Computed values

r2SCAN+rVV10 predicts that monoclinic CsYP₂Se₅S₂ (space group C2) has an average volume of cesium atoms by Bader partitioning of 39.1 Å³, an average volume of yttrium atoms by Bader partitioning of 15.3 Å³, an average volume of phosphorus atoms by Bader partitioning of 13.5 Å³, an average volume of selenium atoms by Bader partitioning of 35.0 Å³ and an average volume of sulfur atoms by Bader partitioning of 33.9 Å³.
r2SCAN+rVV10 predicts that C26H28N6 (space group P-1) has an average volume of carbon atoms by Bader partitioning of 9.8 Å³, an average volume of hydrogen atoms by Bader partitioning of 6.7 Å³ and an average volume of nitrogen atoms by Bader partitioning of 14.3 Å³.
r2SCAN+U predicts that monoclinic Rb₂UBr₅F (space group Cm) has an average volume of rubidium atoms by Bader partitioning of 31.2 Å³, an average volume of uranium atoms by Bader partitioning of 19.6 Å³, an average volume of bromine atoms by Bader partitioning of 42.6 Å³ and an average volume of fluorine atoms by Bader partitioning of 19.3 Å³.
r2SCAN predicts that Y5CoRh4 (space group P4/mmm) has an average volume of yttrium atoms by Bader partitioning of 14.8 Å³, an average volume of cobalt atoms by Bader partitioning of 22.9 Å³ and an average volume of rhodium atoms by Bader partitioning of 25.5 Å³.